Simulation summary

When Ra3Sr3S2O4 (P-1, triclinic) is calculated with HSE06 (remark: doubtful: it includes the strain energy of another functional's geometry), the RaSrS2–RaSrO2 mixing energy (R-3m endmembers as reference) is 102.1 meV atom⁻¹.